Simulation summary

[AM05] AuInO₂ (space group R3̄m, No. 166), neutral gold self-interstitial, 28 atoms/cell: density of states within about 0.4 eV of the Fermi level = 0.084 states/eV per atom
[MACE-MPA-0+D3(BJ) (machine-learned potential)] InGaSSe (space group P-6m2), neutral Ga vacancy, 32-atom cell, from the pure elements: formation energy = 2.62 eV
[MACE-MPA-0 (machine-learned potential)] Mn3Sn (space group P63/mmc), (0001) surface, 4.2 Å film: surface energy = 1.15 J/m2
[r2SCAN] Sr₃As₄ (space group Fdd2, No. 43), (010)-oriented surface, 8.9 Å thick film: mean distance to the nearest neighbour = 2.768 Å, distance between the film's outermost nuclei = 7.328 Å, shortest distance between two atoms = 2.469 Å